Calculated properties

the transition state of the gas-phase insertion NbH3Cp2 + SiF2 → NbH2(SiHF2)Cp2 (reaction path with spin multiplicity 1) was studied in ωB97X-D3(BJ), where its Nb-H distance (breaking bond) equals 1.80 Å, its Nb-H Mayer bond order (breaking bond) equals 0.54, its Nb-Si distance (forming bond) equals 2.81 Å, its Nb-Si Mayer bond order (forming bond) equals 0.80, its Si-H distance (forming bond) equals 1.73 Å and its Si-H Mayer bond order (forming bond) equals 0.39.

the transition state of the gas-phase protolysis NbH3Cp2 + CH3OH → NbH2(CH3O)Cp2 + H2 (singlet path) was studied in ωB97X-D3(BJ), where its Nb-H distance (breaking bond) equals 2.17 Å, its Nb-H Mayer bond order (breaking bond) equals 0.37, its H-O distance (breaking bond) equals 1.37 Å, its H-O Mayer bond order (breaking bond) equals 0.23, its Nb-O distance (forming bond) equals 2.32 Å and its Nb-O Mayer bond order (forming bond) equals 0.46.